First-principles data

formula & symmetry & system & functional & remark & result \\
\hline
gaseous GeI3 & - & name: triiodogermyl radical & ωB97M-V//ωB97X-D3(BJ) & - & contribution of iodine 5p atomic orbitals to the molecular orbital that loses an electron on vertical ionization 56 %; contribution of germanium 4p atomic orbitals to the molecular orbital that loses an electron on vertical ionization 24 %; contribution of germanium 4s atomic orbitals to the molecular orbital that loses an electron on vertical ionization 17 %; root-mean-square radius of the orbital emptied on vertical ionisation 2.4 Å \\
amorphous indium tin oxide with In:Sn = 1:1 & - & - & DFT (r2SCAN) & a learned potential made the glass; not checked against measurements & proportion of O atoms with CN = 2 1 %; proportion of O atoms with CN = 3 70 %; proportion of O atoms with CN = 4 28 %; proportion of O atoms with CN = 5 0 % \\
methylated amorphous SiO2 (a model of SiOCH), with 2.8 Si-CH3 and 1.4 OH per nm² & - & 1-hexene adsorbed, 1.45 nm² cell, gas at 10 Pa & transition-state theory on rev-vdW-DF2//r2SCAN+rVV10 & not checked against measurements; one patch of a glass that a learned potential made; the slab may have a lower form & log10 θ_mol,eq (fractional, non-reactive) at 250 °C -7.6 \\
3C-SiC & F-43m & W on Si's site, in its lowest form at each charge & DD-r2SCAN & not checked against measurements & V_rel (q = 0) 8.1 Å³; rate of change of formation energy with (001) in-plane biaxial tensile strain at charge 0 -160 meV/%; ∂E_form/∂ε for [110] uniaxial loading with free lateral relaxation, tensile strain positive, charge 0 -85 meV/% \\
W & Im-3m & free-standing 0.45 nm thick (110) film, 2 atomic layers, 300 K, current along [001] & PBEsol + non-self-consistent spin-orbit coupling on rescaled r2SCAN geometries & not checked against measurements & ballistic electrical conductance per unit transverse length 8.64 G₀/nm; G_ballistic/A 1.50 ×10¹⁵ S/m²; bulk-normalized ballistic conductance per area 1.68; conductivity ratio σ/σ_bulk assuming equal, constant relaxation times 1.17 \\
clean Mo(110) surface & - & reaction Mo(CO)6 → Mo(CO)5* + CO* at a full inhibitor layer of methanesulfonic acid (bound by MeSO3H → CH3SO3* + ½ H2; 5.9 per nm²), less one molecule per cell,, simulation cell cross-section 1.54 nm² & r2SCAN+rVV10 & an unconfirmed saddle; the reference layer relaxed to a lower form & reacting Mo-C distance at the transition state (shorter of two) 3.14 Å; d_long(Mo-C) of the reacting pairs at the TS 5.13 Å \\
post-reaction complex of the ligand exchange Hf(CH₃O)₄ + Si₂H₆ → HfH(CH₃O)₃ + CH₃OSiH₂SiH₃ in the gas phase & - & in the singlet electronic state & PBE0-D3(BJ)//ωB97X-D3(BJ) & not checked against measurements & relative enthalpy ΔH at 298 K (isolated reactants taken as zero) 23.5 kJ mol⁻¹ \\
the gas-phase dissociative ionization e⁻ + BHFCl → BFCl⁺ + H + 2 e⁻ & - & - & PBE0-D3(BJ)//ωB97X-D3(BJ) & not checked against measurements & thermodynamic threshold energy at 0 K 12.31 eV \\
TS1 (InF₂(H₂O)-OIn(OH)₂(H₂O) + HCl, In–O cleavage, In₂O₃ cluster model, aq.) & - & 3 further explicit waters, etchant at 1 mol/L, its parts already together, a path on which the metal first binds the new group; at this point: In-Cl forms & B3LYP-D4/C-PCM & - & In–O distance to the leaving group 2.110 Å; imaginary frequency (absolute value) 63 cm-1; In···Cl distance for the bond being formed 3.331 Å; attack angle relative to the bond to the leaving group 64 ° \\
gas-phase dissociation P(vinyl) → P + C2H3 & - & - & ωB97M-V//ωB97X-D3(BJ) & not checked against measurements & D_0 3.76 eV \\
aqueous conversion of [Cu(C6H5O7)(OH)(H2O)]²⁻ (distorted square pyramidal, doublet, ligand bound by 1 alcohol OH and 2 carboxyl O, protonated at coordinated alcohol O) to [Cu(C6H5O7)(OH)(H2O)2]²⁻ (octahedral, doublet, ligand bound by 1 alcohol OH and 2 carboxyl O, protonated at coordinated alcohol O) & - & balanced by liquid water; ligand, in any protonation state: citrate & LC-ωPBE-D3(BJ)/SMD//B3LYP-D4 with no outer waters & not checked against measurements & standard Gibbs energy change (ΔG°, 25 °C) 18.4 kJ mol⁻¹ \\
gaseous AlMeBr2 & - & name: dibromo(methyl)aluminium & ωB97M-V//ωB97X-D3(BJ) & not checked against measurements & EA_adiab 0.87 eV; E(neutral) − E(anion) at the anion's equilibrium geometry 1.96 eV \\
polar o-phase (Pca21) HfO₂ (110) film with 8 layers of metal ions and vacuum on both sides & - & c as the polar axis, uptake of 3 H₂O per surface in a 36 Å² cell & r2SCAN on r2SCAN+rVV10 geometries & not checked against measurements; sensitive to the arrangement of H & absolute electrostatic potential energy difference between the vacuum regions on either side of the slab 0.01 eV \\
amorphous In-Ga-Zn-O (In:Ga:Zn = 2:1:1) & - & H atom (neighbours Zn at 1.66 Å (which has 4 O), In at 1.84 Å (4 O); nearest O at 2.61 and 2.73 Å) at an O vacancy holding two H (charge 0; as two H on metals; the missing O was bonded to 1 In, 1 Ga and 2 Zn; nearest metals In at 1.9 Å, Ga at 2.0 Å, Zn at 2.1 Å, Zn at 2.2 Å and Zn at 3.6 Å) & LAK on r2SCAN geometries & such values missed their lab check, which had only other elements; a learned potential made the glass & ²H quadrupole coupling constant C_Q 0.091 MHz; η_Q 0.01 \\
gas-phase reaction MoCl5 + SiF(OSiH3)3 → MoCl4F + SiCl(OSiH3)3 & - & second reactant: a molecular model of a fluoride; surface modeled: silica & transition-state theory with Eckart tunneling on ωB97M-V//ωB97X-D3(BJ) & not checked against measurements & high-pressure-limit log₁₀(reaction efficiency per collision) at 100 °C -18.0; high-pressure-limit log₁₀(reaction efficiency per collision) at 200 °C -15.7; high-pressure-limit log₁₀(reaction efficiency per collision) at 300 °C -14.2; high-pressure-limit log₁₀(reaction efficiency per collision) at 400 °C -13.1 \\
clean Cu(111) surface & - & reaction Hthd → C11H19O2* + H* (by C-H scission; Hthd = 2,2,6,6-tetramethyl-3,5-heptanedione (enol)), simulation cell cross-section 1.48 nm² & RPBE//r2SCAN+rVV10 & r2SCAN+rVV10 missed its lab check on barriers & ΔE‡ (from the adsorbed state) 1.84 eV; E_TS − E(separated reactants) 2.70 eV \\
gas-phase Mo(CO)₄(PF₃)⁺ production via e⁻ + Mo(CO)₅(PF₃) → Mo(CO)₄(PF₃)⁺ + CO + 2e⁻ & - & - & ωB97M-V//ωB97X-D3(BJ) & not checked against measurements; far from the other functionals & thermodynamic threshold energy at 0 K 9.56 eV \\
isolated neutral Rh–Os diatomic system & - & lowest state found, referenced to the free atoms & scalar-relativistic r2SCAN & not checked against measurements & potential energy of interaction with the atoms 0.4 Å apart 7715.2 eV; potential energy of interaction with the atoms 0.45 Å apart 5341.8 eV; potential energy of interaction with the atoms 0.5 Å apart 3779.8 eV; potential energy of interaction with the atoms 0.6 Å apart 2041.8 eV; potential energy of interaction with the atoms 0.7 Å apart 1168.8 eV; potential energy of interaction with the atoms 0.8 Å apart 678.9 eV \\
β-silicon nitride & #176 & O_N center, charge -2, spin 1/2, on the N site with 3 Si at a mean 1.74 Å, about C1 symmetry, nucleus: O with 2 Si at 1.65 to 1.68 Å, part of the defect, 1.65 Å from the atom with the most spin & r2SCAN on HSE06 geometries & this charge is never the stable one & ¹⁷O quadrupolar coupling constant C_Q -2.70 MHz; Voronoi atomic spin population ρ 0.050 electrons \\
zinc-blende GeSi & - & Y_Ge center & DFT (r2SCAN) & - & minimum Y–Si interatomic distance in charge state 0 2.72 Å; Δr(Y) from the lattice site, q = 0 1.09 Å; minimum Y–Si interatomic distance in charge state -1 2.73 Å; Δr(Y) from the lattice site, q = -1 1.07 Å \\
H_i in the interfacial region of HfO₂ on Si(001) & - & 0.3 Å into the Si from interface 1, the upper (001) face of Si against HfO2, bonded to 1 O at charge +1, bonded to 2 Hf at charge -1 & HISS & one site in one model; one charge is only metastable; a lower state of another sort isn't counted; its depth differs with its charge; the same calculation in HSE06 missed its lab check & thermodynamic transition level ε(+1/0) relative to the Si valence band maximum 3.47 eV; thermodynamic transition level ε(0/-1) relative to the Si valence band maximum -0.13 eV \\
single Ta adatom on unpassivated Ti-terminated TiN(111) & - & - & transition-state theory on rev-vdW-DF2 & the same calculation in r2SCAN+rVV10 missed its lab check on barriers & hop frequency per pathway in the easiest direction at 25 °C 3.7e+08 s⁻¹; hop frequency per pathway in the easiest direction at 100 °C 2e+09 s⁻¹; hop frequency per pathway in the easiest direction at 250 °C 1.4e+10 s⁻¹; hop frequency per pathway in the easiest direction at 400 °C 4e+10 s⁻¹ \\
gaseous GaHMeCl & - & name: chlorohydrido(methyl)gallium & PBE0-D3(BJ)//ωB97X-D3(BJ) & - & vertical IP 10.23 eV \\
anatase titanium dioxide & - & V_Ti center, charge -1, spin 1/2, about Cs symmetry, nucleus: O with 2 Ti at 1.79 to 1.82 Å, 2.62 Å from the atom with the most spin, mean of 2 alike & PBEsol on HSE06 geometries & this charge is never the stable one; the state is in doubt & isotropic hyperfine parameter a for ¹⁷O -6.06 MHz; uniaxial hyperfine constant b of the oxygen-17 nucleus (A∥ = a + 2b) -2.07 MHz; ¹⁷O quadrupolar coupling constant C_Q -1.07 MHz; Voronoi atomic spin population ρ 0.012 electrons \\
the gas-phase silylation RhCl(CO)2 + Si2H6 → Rh(SiH3)(CO)2 + SiH3Cl & - & - & CCSD(T)//ωB97X-D3(BJ) & not checked against measurements & molar reaction enthalpy Δ_rH at T = 298 K -63.3 kJ mol⁻¹ \\
gas-phase reaction MoO(OMe)4 → MoO(OMe)3 + OMe & - & - & a collision-limit estimate on CCSD(T)//PBE0-D3(BJ) & not checked against measurements & log10 of an upper bound on the high-pressure rate constant in s⁻¹ at 200 °C -10.7; log10 of an upper bound on the high-pressure rate constant in s⁻¹ at 300 °C -5.3; log10 of an upper bound on the high-pressure rate constant in s⁻¹ at 400 °C -1.6 \\
Mg-substituted Pbca HfO₂ (antipolar orthorhombic), Mg/(all cations) = 3.12%, compensating O vacancy site fraction = 1.56% & - & in-plane lattice fixed to the polar phase's (111) plane at -3% biaxial strain, most stable orientation of this phase, one Hf₃₁MgO₆₃ special quasirandom structure & DFT-LDA & not checked against measurements & relative energy (polar Pca2_1 film = 0) -25.1 meV per formula unit \\
SiI₃N(CH₃)₂* → SiI₂N(CH₃)₂* + I* on the Si-terminated tetragonal MoSi₂(112) surface & - & - & RPBE//rev-vdW-DF2 & the reactant is unbound in this method, so this means little & E_TS − E_IS, with the adsorbed reactant as initial state 0.32 eV \\
HCN* → CH* + N* on the Si-terminated CoSi₂(111) surface & - & - & optB88-vdW//rev-vdW-DF2 & the same calculation in rev-vdW-DF2 missed its lab check & E_TS − E_IS, with the adsorbed reactant as initial state 1.97 eV; transition-state energy relative to the gas-phase reactant 0.69 eV \\
zinc selenide (ZnSe) & #216 & intrinsic stacking fault on (111), repeat distance 46 Å & HSE06 on r2SCAN geometries & - & theoretical reference band gap, defect-free bulk 2.420 eV \\
a-InGaZnO₄ model prepared by cooling at 270 K/ps & - & O atom (neighbours In at 2.09 Å (which has 3 O), In at 2.09 Å (6 O), In at 2.12 Å (6 O); 2.88 Å from the defect) at an O vacancy holding one H (charge 0; as H on metal; the missing O was bonded to 1 In, 1 Ga and 2 Zn; nearest metals Ga at 1.9 Å, Zn at 2.4 Å, Zn at 2.5 Å, In at 2.9 Å and Ga at 3.4 Å) & HSE06 on r2SCAN geometries & a learned potential made the glass; this form is never the stable one in HSE06 & site-projected s spin magnetisation (PAW sphere) 0.006 electrons; n_p↑ − n_p↓ within the atomic PAW sphere 0.054 electrons \\
the gas-phase dissociative electron attachment e⁻ + CHBr3 → CHBr2 + Br⁻ & - & - & CCSD(T)//ωB97X-D3(BJ) & not checked against measurements & thermodynamic threshold energy at 0 K -0.74 eV \\